Sr3Rh3Si2 (Pnma, No. 62) was studied in r2SCAN, where its first-neighbor distance r(Rh–Si) equals 2.40 Å and its first-neighbor distance r(Sr–Rh) equals 2.83 Å. SrPt (P63/mmc, No. 194) was studied in r2SCAN, where its d_NN(Pt–Pt) equals 2.71 Å and its first-neighbor distance r(Sr–Pt) equals 3.11 Å. Within r2SCAN, CaSn5 (Immm, No. 71) is found to have a d_NN(Sn–Sn) of 2.99 Å and a first-neighbor distance r(Ca–Sn) of 3.41 Å. Within r2SCAN, CaCu9In2 (R-3m, No. 166) is found to have a d_NN(Cu–Cu) of 2.46 Å, a first-neighbor distance r(Cu–In) of 2.85 Å and a first-neighbor distance r(Ca–Cu) of 2.90 Å. ZnMnSnSe4 (Imma, No. 74) was studied in r2SCAN, where its first-neighbor distance r(Zn–Se) equals 2.44 Å, its first-neighbor distance r(Mn–Se) equals 2.64 Å and its first-neighbor distance r(Sn–Se) equals 2.71 Å. Within r2SCAN, Ca5Ga6 (Cmmm, No. 65) is found to have a d_NN(Ga–Ga) of 2.46 Å and a first-neighbor distance r(Ca–Ga) of 3.12 Å. YScZn2Sn2 (P63/mmc, No. 194) was studied in r2SCAN, where its first-neighbor distance r(Zn–Sn) equals 2.67 Å, its first-neighbor distance r(Y–Zn) equals 2.93 Å and its first-neighbor distance r(Sc–Sn) equals 3.04 Å. Ca3Pd2Ga3Ge (P-62m) was studied in r2SCAN, where its first-neighbor distance r(Pd–Ga) equals 2.74 Å, its first-neighbor distance r(Ga–Ge) equals 2.75 Å and its first-neighbor distance r(Ca–Pd) equals 2.97 Å. I-AuBr was studied in r2SCAN+rVV10, where its first-neighbor distance r(Au–Br) equals 2.42 Å. Within r2SCAN+rVV10, EuInBr3 (Cmcm, No. 63) is found to have a first-neighbor distance r(Eu–Br) of 2.98 Å and a first-neighbor distance r(In–Br) of 3.20 Å. Ba2SmUS6 (P21/c, No. 14) was studied in r2SCAN+rVV10, where its first-neighbor distance r(U–S) equals 2.60 Å, its first-neighbor distance r(Sm–S) equals 2.74 Å and its first-neighbor distance r(Ba–S) equals 3.14 Å. Within r2SCAN, MgNb2Ir2 (P4/mbm) is found to have a first-neighbor distance r(Nb–Ir) of 2.67 Å and a d_NN(Mg–Mg) of 2.95 Å. Within r2SCAN, Ba2Ag7Ga2 (C2/m) is found to have a first-neighbor distance r(Ag–Ga) of 2.57 Å and a first-neighbor distance r(Ba–Ag) of 3.51 Å. TaMnGa (Imma, No. 74) was studied in r2SCAN, where its d_NN(Mn–Mn) equals 2.46 Å, its first-neighbor distance r(Mn–Ga) equals 2.51 Å and its first-neighbor distance r(Ta–Ga) equals 2.92 Å. C7H9Br4NTi (Aea2, No. 41) was studied in r2SCAN+rVV10, where its first-neighbor distance r(H–C) equals 1.08 Å, its first-neighbor distance r(N–C) equals 1.35 Å, its first-neighbor distance r(N–Ti) equals 2.17 Å and its first-neighbor distance r(Ti–Br) equals 2.37 Å. Zr5Co6Zn (Immm, No. 71) was studied in r2SCAN, where its first-neighbor distance r(Zr–Co) equals 2.65 Å and its first-neighbor distance r(Co–Zn) equals 2.77 Å. Within r2SCAN, ScTaFe2 (P4/mmm, No. 123) is found to have a first-neighbor distance r(Sc–Fe) of 2.65 Å and a first-neighbor distance r(Ta–Fe) of 2.65 Å. CaAg2SnS4 (I-42m, No. 121) was studied in r2SCAN+rVV10, where its first-neighbor distance r(Sn–S) equals 2.40 Å, its first-neighbor distance r(Ag–S) equals 2.54 Å and its first-neighbor distance r(Ca–S) equals 2.75 Å. C13H10O4S2 (P21/m) was studied in r2SCAN+rVV10, where its first-neighbor distance r(C–H) equals 1.08 Å, its first-neighbor distance r(C–O) equals 1.21 Å, its d_NN(C–C) equals 1.38 Å, its first-neighbor distance r(O–S) equals 1.45 Å and its first-neighbor distance r(C–S) equals 1.70 Å. Within r2SCAN, Ta3SiC (Cmcm) is found to have a first-neighbor distance r(Ta–C) of 2.13 Å and a first-neighbor distance r(Ta–Si) of 2.56 Å. Within r2SCAN, Li3NpPu2S6 (C2/m, No. 12) is found to have a first-neighbor distance r(Li–S) of 2.75 Å, a first-neighbor distance r(Np–S) of 2.79 Å and a first-neighbor distance r(Pu–S) of 2.79 Å. CaThBr6 (C2/m, No. 12) was studied in r2SCAN+rVV10, where its first-neighbor distance r(Th–Br) equals 2.82 Å and its first-neighbor distance r(Ca–Br) equals 2.88 Å. Within r2SCAN, BaAg6In6 (Immm, No. 71) is found to have a d_NN(Ag–Ag) of 2.88 Å, a first-neighbor distance r(Ag–In) of 2.90 Å, a d_NN(In–In) of 2.98 Å and a first-neighbor distance r(Ba–In) of 3.46 Å. Within r2SCAN+rVV10, Ba2CeCu2Te5 (C2/m, No. 12) is found to have a first-neighbor distance r(Cu–Te) of 2.61 Å, a first-neighbor distance r(Ce–Te) of 3.13 Å and a first-neighbor distance r(Ba–Te) of 3.43 Å.